DFT results

ScAlO3 (scandium orthoaluminate) (space group Pm-3m, #221) by DFT-PBEsol -> calculated VBM–CBM gap 1.4 eV